First-principles data

With LDA, we obtain for a (110)-oriented TiVN2 surface (P4/mmm, tetragonal) (4.1 Å thin film) a theoretical band gap of 0.00 eV. With PBE, we obtain for a thin film exposing the (001) face of GeO2 (germanium dioxide) (thickness ~9 Å, Se replacing the outermost O atoms) a theoretical band gap of 1.20 eV. With r2SCAN+D3(BJ), we obtain for Sr2SeS (P4/mmm) a theoretical band gap of 2.76 eV. With HSE06@PBE, we obtain for a (11-20)-oriented CuPt-ordered GaP0.5As0.5 surface (R3m, rhombohedral) (6.0 Å thin film) a theoretical band gap of 1.00 eV. As measured, bulk GaP0.5As0.5 (alloy, F-43m) has a band gap of 2.05 eV. With PBEsol, we obtain for a thin film exposing the (010) face of CoFe (t_film ≈ 8 Å, surface ∥ parent {110}_cubic, outermost Fe → Al) a theoretical band gap of 0.00 eV. Calculations on the (0001) face of low quartz (silica) (7.3 Å thin film) with PBE yield a theoretical band gap of 4.12 eV. In the lab, bulk SiO2 (hexagonal, P3121) shows a band gap of 8.9 eV (direct). With HSE06@PBE, we obtain for a two-dimensional crystal of ordered InSe0.5S0.5 (P3m1, trigonal) (3 ML) a theoretical band gap of 1.52 eV. Calculations on a (010)-oriented ordered CsO3Br0.5Cl0.5 surface (Cm, monoclinic) (6.4 Å thin film) with PBE+D4 yield a theoretical band gap of 4.35 eV. With PBE, we obtain for wurtzite copper(I) iodide a theoretical band gap of 1.11 eV. When CuI (zincblende, F-43m) is measured, the band gap is 3.1 eV. With LDA, we obtain for a sheet of TiSnSe4 (C2/m) (1 layer) a theoretical band gap of 0.00 eV. With MS2, we obtain for a two-dimensional crystal of SnZnSSe (R3m, rhombohedral) (2 ML) a theoretical band gap of 1.27 eV. With PBE0@PBE, we obtain for ordered ZrGe0.5Si0.5O4 (I-4, tetragonal) a theoretical band gap of 6.96 eV.